First-principles data

LAK on r2SCAN geometries predicts that an H on metal at an O vacancy holding one H (charge -1; with two electrons trapped on metals) in a-InGaZnO4 (low density, 5.53 g/cc) (remark: such values missed their lab check, which had only other elements; a learned potential made the glass; some sites may ionize in a larger cell; some sites aren't minima in HSE06; some sites include a lasting rearrangement of the glass; most sites are probably less stable than at charge +1) has a size of the quadrupole coupling C_Q of ²H (mean over the 5 sites where it's bonded to 1 In and 1 Ga) of 0.071 MHz.